Simulation summary

We ran HSEsol on Be<sub>2</sub>MgF<sub>6</sub> in No. 15 and found that its magnetic moment is 0.0 Bohr magnetons per atom. When BiPb<sub>6</sub>Ba in No. 225 is calculated with r2SCAN+rVV10, the magnetic moment is 0.0 Bohr magnetons per atom. When Li3Cu(SO4)2·2H2O in P1 is calculated with DFT-r2SCAN, the magnetic moment is 0.0 Bohr magnetons per atom. We ran DFT-r2SCAN on Mn2Au2OS3 in P3m1 (remark: the magnetic order is undecided) and found that its magnetic moment is 0.0 Bohr magnetons per atom. We ran HSE06+D3 on Mo<sub>2</sub>WSe<sub>2</sub>S<sub>16</sub> in No. 149 and found that its magnetic moment is 0.0 Bohr magnetons per atom. When VRh4Zn3 in Im-3m is calculated with DFT-r2SCAN (remark: the magnetic order is undecided), the magnetic moment is 0.1 Bohr magnetons per atom. When Sr4Bi2O in P21/c is calculated with r2SCAN+rVV10, the magnetic moment is 0.0 Bohr magnetons per atom. We ran r2SCAN+rVV10 on HgBaTe<sub>2</sub> in No. 29 and found that its magnetic moment is 0.0 Bohr magnetons per atom. We ran r2SCAN+rVV10 on ScMgNaGe<sub>2</sub>Se<sub>6</sub> in No. 149 and found that its magnetic moment is 0.0 Bohr magnetons per atom. When Co2GaO6 in P42/mnm is calculated with DFT-r2SCAN, the magnetic moment is 0.3 Bohr magnetons per atom. When Ir<sub>5</sub>Nb<sub>3</sub> in No. 38 is calculated with DFT-r2SCAN, the magnetic moment is 0.0 Bohr magnetons per atom. When Na<sub>3</sub>Ga<sub>3</sub>WO<sub>14</sub>As<sub>2</sub> in No. 150 is calculated with DFT-r2SCAN, the magnetic moment is 0.0 Bohr magnetons per atom. When Pd3PbH in Pm-3m is calculated with DFT-r2SCAN, the magnetic moment is 0.0 Bohr magnetons per atom. When SrTm2Se4 in Pnma is calculated with r2SCAN+rVV10 (remark: 4f moments left out), the magnetic moment is 0.0 Bohr magnetons per atom. We ran r2SCAN+rVV10 on AlSr<sub>3</sub>N<sub>3</sub> in No. 64 and found that its magnetic moment is 0.0 Bohr magnetons per atom. When C14 Co<sub>2</sub>Mg in No. 194 is calculated with DFT-r2SCAN, the magnetic moment is 1.1 Bohr magnetons per atom. We ran DFT-HSE06 on CsPrPdO3 in C2/m (remark: 4f moments left out) and found that its magnetic moment is 0.0 Bohr magnetons per atom. When Zr<sub>2</sub>Si<sub>2</sub>SbTe in No. 11 is calculated with DFT-r2SCAN, the magnetic moment is 0.0 Bohr magnetons per atom. We ran DFT-r2SCAN on Ca(N3)2 in Fddd and found that its magnetic moment is 0.0 Bohr magnetons per atom. We ran DFT-r2SCAN on Ir<sub>2</sub>MgS<sub>4</sub> in No. 227 and found that its magnetic moment is 0.0 Bohr magnetons per atom. When Mo<sub>6</sub>Ti<sub>10</sub>N<sub>15</sub> in No. 229 is calculated with DFT-r2SCAN, the magnetic moment is 0.0 Bohr magnetons per atom. When Ta<sub>3</sub>MnS<sub>6</sub> in No. 193 is calculated with r2SCAN+rVV10, the magnetic moment is 0.4 Bohr magnetons per atom. We ran r2SCAN+U on FeMn<sub>2</sub>NaO<sub>6</sub> in No. 193 (remark: the magnetic order is undecided) and found that its magnetic moment is 0.0 Bohr magnetons per atom. We ran r2SCAN+rVV10 on GaKSb<sub>4</sub>Si<sub>2</sub>Se<sub>12</sub> in No. 112 and found that its magnetic moment is 0.0 Bohr magnetons per atom.